Simulation summary

r2SCAN predicts that Pd3Si [No. 221] (fixed Ni3Si cell) has a mean distance to the nearest neighbour of 2.450 Å and a mean distance from the Pd site to its 12 nearest neighbours of 2.450 Å.
r2SCAN gives B2PSb [No. 115] (fixed B2PAs cell) a mean distance to the nearest neighbour of 1.971 Å and a mean distance from the Sb site to its 4 nearest neighbours of 2.125 Å.
r2SCAN predicts that AuCd-type MoPt ((010) in-plane biaxial strain of -2.4%, no out-of-plane cell relaxation) has a mean distance to the nearest neighbour of 2.698 Å, a shortest distance from Pt to its first shell of neighbours of 2.702 Å and a longest distance from Pt to its first shell of neighbours of 2.782 Å.
r2SCAN predicts that Ca3LaFe4C4 [No. 107] ((100) in-plane biaxial strain of -1.5%, no out-of-plane cell relaxation) has a mean distance to the nearest neighbour of 2.223 Å, a shortest distance from La to its first shell of neighbours of 2.822 Å and a longest distance from La to its first shell of neighbours of 3.430 Å.
r2SCAN predicts that LaAu2AgAl2 [No. 164] (fixed SrAu2AgAl2 cell) has a mean distance to the nearest neighbour of 2.749 Å and a mean distance from the La site to its 14 nearest neighbours of 3.500 Å.
HSE06 gives InGa3PSb2As [No. 25] (-3% axial strain along [001] at fixed cross-section) a mean distance to the nearest neighbour of 2.490 Å, a shortest distance from P to its first shell of neighbours of 2.406 Å and a longest distance from P to its first shell of neighbours of 2.542 Å.
r2SCAN gives BaSr2Pb3S6 [No. 12] (fixed BaCa2Pb3S6 cell) a mean distance to the nearest neighbour of 2.931 Å and a mean distance from the Sr site to its 6 nearest neighbours of 2.964 Å.
r2SCAN gives TiZrSn2As2 [No. 99] (fixed TiZrSn2Sb2 cell) a mean distance to the nearest neighbour of 2.808 Å and a mean distance from the As site to its 5 nearest neighbours of 2.900 Å.
r2SCAN gives TaNbWMo3 [Pm] (on the lattice of TaNbWRu3) a mean distance to the nearest neighbour of 2.703 Å and a mean distance from the Mo site to its first shell of neighbours of 2.879 Å.
PBEsol gives nickel monosilicide [No. 74] (fixed NiAl cell) a mean distance to the nearest neighbour of 2.451 Å and a mean distance from the Si site to its 12 nearest neighbours of 2.568 Å.
r2SCAN predicts that InAl4Sb5 [I-4] (on the lattice of GaAl4Sb5) has a mean distance to the nearest neighbour of 2.656 Å and a mean distance from the In site to its 4 nearest neighbours of 2.791 Å.
r2SCAN gives α-VIr [Cmmm] (-1.5% uniaxial strain along [100], other dimensions held) a mean distance to the nearest neighbour of 2.469 Å, a shortest distance from Ir to its first shell of neighbours of 2.630 Å and a longest distance from Ir to its first shell of neighbours of 2.923 Å.
r2SCAN predicts that Zr5W [C2/m] (on the lattice of Ta5W) has a mean distance to the nearest neighbour of 2.759 Å and a mean distance from the Zr site to its first shell of neighbours of 3.016 Å.
PBEsol gives CuGa7 [No. 225] (fixed AgGa7 cell) a mean distance to the nearest neighbour of 2.909 Å and a mean distance from the Cu site to its 12 nearest neighbours of 2.909 Å.
r2SCAN predicts that K2AcLaSe4 [No. 10] (fixed K2AcLaS4 cell) has a mean distance to the nearest neighbour of 3.054 Å and a mean distance from the Se site to its 6 nearest neighbours of 3.119 Å.
r2SCAN gives Ba2Sb [No. 225] (fixed Ba2As cell) a mean distance to the nearest neighbour of 3.397 Å and a mean distance from the Sb site to its 8 nearest neighbours of 3.397 Å.
r2SCAN gives dinickel boride [No. 140] (+2.4% axial strain along [001] at fixed cross-section) a mean distance to the nearest neighbour of 2.122 Å, a shortest distance from Ni to its first shell of neighbours of 2.122 Å and a longest distance from Ni to its first shell of neighbours of 2.737 Å.
r2SCAN predicts that perovskite KTO (+2.4% axial strain along [001] at fixed cross-section) has a mean distance to the nearest neighbour of 2.170 Å, a shortest distance from Ta to its first shell of neighbours of 1.995 Å and a longest distance from Ta to its first shell of neighbours of 2.043 Å.
PBEsol gives CuSn5 [No. 65] (fixed AgSn5 cell) a mean distance to the nearest neighbour of 3.031 Å and a mean distance from the Cu site to its 12 nearest neighbours of 3.202 Å.
r2SCAN gives Ti2VMoN2 [No. 44] (-3% axial strain along [001] at fixed cross-section) a mean distance to the nearest neighbour of 1.985 Å, a shortest distance from Ti to its first shell of neighbours of 1.999 Å and a longest distance from Ti to its first shell of neighbours of 2.122 Å.
r2SCAN predicts that cubic barium zirconate [No. 221] ([110]–[001] shear strain: +3%) has a mean distance to the nearest neighbour of 2.271 Å, a shortest distance from Zr to its first shell of neighbours of 2.103 Å and a longest distance from Zr to its first shell of neighbours of 2.103 Å.
r2SCAN+D3(BJ) gives tantalum disulfide [No. 166] ([11-20]–[1-100] shear strain: +4.5%) a mean distance to the nearest neighbour of 2.454 Å, a shortest distance from Ta to its first shell of neighbours of 2.454 Å and a longest distance from Ta to its first shell of neighbours of 2.474 Å.
r2SCAN gives L12 Ag3In ([110]–[001] shear strain: +5.4%) a mean distance to the nearest neighbour of 2.905 Å, a shortest distance from Ag to its first shell of neighbours of 2.905 Å and a longest distance from Ag to its first shell of neighbours of 3.018 Å.
r2SCAN predicts that NaLi3Se2 [P-4m2] (on the lattice of NaLi3S2) has a mean distance to the nearest neighbour of 2.547 Å and a mean distance from the Se site to its 8 nearest neighbours of 2.570 Å.